Simulation summary

rhombohedral GaZnYO4 in R3m, No. 160, (10-10) plane strained biaxially by +1.6%; SevenNet-0 (machine-learned potential); volume 13.0 Å³ per atom
trigonal Zn7MgS8 in P3m1, No. 156, biaxially strained by +3% in the (0001) plane, cell otherwise fixed; MACE-MPA-0 (machine-learned potential); energy relative to the unstrained cell 17.23 meV/atom; mean in-plane stress, positive in tension 4.145 GPa